DFT results

PBE+D3(BJ) gives Ca₈SCl₁₅ (Cm) (far pair) a d_min(S–S) of 5.139 Å.